DFT results

CoNiAs (space group P-62m), (10-10) surface, 10.4 Å film | r2SCAN meta-GGA | surface energy: 1.56 J/m²
HfPtNiZn (space group No. 216), neutral zinc-on-platinum antisite defect, 32-atom supercell, referenced to the pure elements | DFT-LDA (remark: doubtful: it includes the strain energy of another functional's geometry) | formation energy: 1.54 eV
Zr4Ti2NbBi (space group No. 38) | r2SCAN meta-GGA | volume: 21.2 Å³ per atom
mercuric selenide (HgSe) (space group No. 59), (0 0 1) surface plane, thickness t = 6.4 Å | r2SCAN meta-GGA | electron affinity: 4.54 eV
Nb3CN2 (space group No. 4) | MACE-MPA-0 (machine-learned potential) | formation energy: -0.85 eV per atom
Cu2In3 (space group No. 164), neutral vacant indium site (6-fold site), 30 atoms/cell | r2SCAN+SOC | density of states within about 0.4 eV of the Fermi level: 0.336 states/eV per atom
Sb2SeTe2 (space group No. 2), freestanding sheet, 2-layer slab | r2SCAN+D3(BJ) | electron affinity: 4.40 eV
SrLaCu2As2(11-20) surface (space group No. 164), thickness t = 8.3 Å | GGA-PBEsol | work function: 3.10 eV
Y4RuCu3 (space group P4/mmm), (110) surface, 9.6 Å film | DFT-LDA | density of states within about 0.2 eV of the Fermi level: 0.870 states/eV per atom
TiW2Mn, film, in (110) orientation,, ca. 9 Å thick, outermost titanium exchanged for hafnium | r2SCAN meta-GGA | magnetic moment: 0.40 μB per atom
Ca2HgI4 (space group R-3m), neutral Ca-on-I antisite (site 1 of 2), 28-atom cell, from the pure elements | MACE-MPA-0 (machine-learned potential) (remark: doubtful: it includes the strain energy of another functional's geometry) | formation energy: 3.43 eV
Mg3Y3IrAgCu (space group No. 143), neutral vacant magnesium site, 27 atoms/cell | HSE06 hybrid DFT | density of states within about 0.4 eV of the Fermi level: 0.621 states/eV per atom